Simulation summary

Task: estimate the r2SCAN+rVV10 with HSE06 band edges result for Mn on La's site in La4N2Se3 in C2/c (site 8f at 0.16 0.42 0.57) (remark: further charges may be stable).
Answer: ZPL of the conduction-band-to-defect transition (initial charge state 0) 1.28 eV, lattice relaxation energy for electron capture by the 0 charge state 0.67 eV, mean phonon energy of the q → q − 1 electron-capture transition with q = 0 50 meV, lower limit of the Huang-Rhys parameter for electron capture at q = 0 13.4, classical barrier for electron capture by multiphonon emission at a center of charge 0 0.14 eV and luminescence peak if a centre of charge 0 captures an electron radiatively 0.61 eV

Q: What does DFT-r2SCAN give for a (011)-oriented surface of La₂YRhAl₃Si₂ in #38 (terminated by half a plane of Al over Si and La)?
A: The work function is 3.72 eV.

Q: What does DD-RSH-CAM give for Sb on the Se site in ZrSe₃ in #11 (2e Wyckoff site, (x, y, z) = (0.61, 0.25, 0.83))?
A: The trap level E_t − E_v (0/-1) is 0.74 eV and the trap depth E_c − E_t (0/-1) is 0.37 eV.

Q: What does DFT-HSE06 give for the Al-C pair (Al_Si–C_Si) in β-Si₃N₄ (remark: the host may rearrange around Al_Si–C_Si(+1))?
A: The trap level E_t − E_v (+1/0) is 0.14 eV and the trap depth E_c − E_t (+1/0) is 5.64 eV.

Task: estimate the DFT-HSE06 result for NaTl₂TaS₄ in #31.
Answer: calculated electronic band gap of a single layer 3.45 eV

Q: What does r2SCAN+rVV10 with HSE06 band edges give for Zn on the Ga site in GaPoBr in #14 (remark: further charges may be stable)?
A: The ZPL of the conduction-band-to-defect transition (initial charge state 0) is 1.49 eV, the lattice relaxation energy for electron capture by the 0 charge state is 0.90 eV, the mean phonon energy of the q → q − 1 electron-capture transition with q = 0 is 10 meV, the lower limit of the Huang-Rhys parameter for electron capture at q = 0 is 85.5, the classical barrier for electron capture by multiphonon emission at a center of charge 0 is 0.10 eV and the luminescence peak if a centre of charge 0 captures an electron radiatively is 0.59 eV.

Q: What does DD-RSH-CAM give for a Ca-on-Mg antisite defect in CaMgSi₂O₆ in #15?
A: The trap level E_t − E_v (+1/0) is 2.20 eV and the trap depth E_c − E_t (+1/0) is 6.85 eV.

Q: What does r2SCAN+rVV10 give for SrCaNiZn in #160?
A: The E_exf per unit area is 47.7 meV Å⁻², the energy per atom required to isolate a layer from the bulk is 180 meV atom⁻¹, the N(E_F) of the monolayer is 0.64 per eV per atom, the vacuum potential jump across the isolated layer is 0.13 eV and the vertical distance between the top and bottom atoms of a layer is 3.79 Å.

Q: What does DFT-r2SCAN give for a (001)-oriented surface of Rh2O3(III)-type In₂O₃ (terminated by O over In and O)?
A: The Δz of surface O (positive away from the slab center) is -0.04 Å.

Task: estimate the r2SCAN+rVV10 result for BaCaPdGa in #160.
Answer: net magnetic moment μ 0.00 μB/atom

Q: What does DFT-r2SCAN give for a (213̄1)-oriented surface of Sr₆Rh₅O₁₅ in #155 (terminated by Sr over SrO, half a plane of O, O, Rh, O (out of SrO), O, RhO (out of RhO₂) and SrO, from the bulk band edges)?
A: The valence band maximum below the vacuum level is 3.01 eV.

Task: estimate the DFT-r2SCAN result for a neutral V vacancy in scheelite-type ScVO4 in I41/a (V-rich).
Answer: formation energy before relaxation 16.39 eV and ΔM_net 1 Bohr magnetons

Task: estimate the r2SCAN+rVV10 result for the (001) surface of Cu2BeSiTe4 in I-42m (ending in half a plane of Cu over 2 Te, from the bulk band edges).
Answer: EA 3.96 eV

Q: What does r2SCAN+rVV10 give for GdHIBr in #186?
A: The vertical distance between the top and bottom atoms of a layer is 4.04 Å, the strain ε of the layer when freed from the bulk is 0.0 %, the center-to-center distance between adjacent layers in the bulk is 7.35 Å and the minimum interlayer atom–atom distance is 4.02 Å.

Task: estimate the DFT-r2SCAN result for a neutral Ir vacancy in Y₅Ir₃ in #193 (iridium chemical potential at its upper limit).
Answer: formation energy before relaxation 2.63 eV and ΔM_net 0.2 Bohr magnetons

Q: What does DFT-HSE06 give for a (010)-oriented surface of BaZnCl₄ in #60 (terminated by 2 Cl over Ba, from the bulk band edges)?
A: The EA is 2.02 eV.

Q: What does r2SCAN with HSE06 band edges give for La on Cu's site in La3Cu3Sb4 in I-43d (in the growth that favours it most) (remark: further charges may be stable)?
A: The formation energy in the +2 charge state with the Fermi level at the valence band maximum is 4.76 eV.

Task: estimate the r2SCAN+rVV10 with HSE06 band edges result for Al on Zn's site in MgZnSe2 in Pmn21.
Answer: trap level E_t − E_v (+1/0) 2.94 eV and trap depth E_c − E_t (+1/0) 0.04 eV

Q: What does DFT-r2SCAN give for a configurationally random alloy of Fe₀.₂₅Ru₀.₇₅Al₆ in #63?
A: The mean Ru–Al NN distance is 2.58 Å and the mean Fe–Al NN distance is 2.53 Å.

Task: estimate the r2SCAN with HSE06 band edges result for an Ag vacancy in AgHg₂GaS₄ in #121 (under the most favorable growth conditions for the defect) (remark: further charges may be stable).
Answer: E_form (E_F at midgap) 0.48 eV

Q: What does r2SCAN+rVV10 with HSE06 band edges give for F on the O site in C₁₁H₁₃ClN₂O₂ in #4 (Wyckoff position 2a (0.41, 0.21, 0.93))?
A: The number of singly occupied orbitals in the +1 charge state is 0.00, the number of singly occupied orbitals in the 0 charge state is 1 and the number of singly occupied orbitals in the -1 charge state is 0.00.

Task: estimate the r2SCAN with HSE06 band edges result for a Rh self-interstitial in spinel ZnRh₂O₄ (remark: further charges may be stable).
Answer: ZPL of the conduction-band-to-defect transition (initial charge state +1) 1.45 eV, lattice relaxation energy for electron capture by the +1 charge state 0.21 eV, mean phonon energy of the q → q − 1 electron-capture transition with q = +1 47 meV, classical barrier for electron capture by multiphonon emission at a center of charge +1 1.80 eV, luminescence peak if a centre of charge +1 captures an electron radiatively 1.24 eV and full width at half maximum of the emission band at 300 K for electron capture at charge +1 0.28 eV

Task: estimate the r2SCAN+rVV10 result for Ta₂PdTe₆ in #12.
Answer: E_exf per unit area 21.7 meV Å⁻², energy per atom required to isolate a layer from the bulk 89 meV atom⁻¹, N(E_F) of the monolayer 0.20 per eV per atom, VB–CB overlap (monolayer) 0.22 eV and Φ_monolayer 4.84 eV

Task: estimate the r2SCAN+rVV10 result for GeP in #164.
Answer: E_exf per unit area 30.0 meV Å⁻², energy per atom required to isolate a layer from the bulk 92 meV atom⁻¹, exfoliation energy E_exf with the layer frozen at its bulk geometry 38.1 meV Å⁻² and monolayer ionization energy 5.55 eV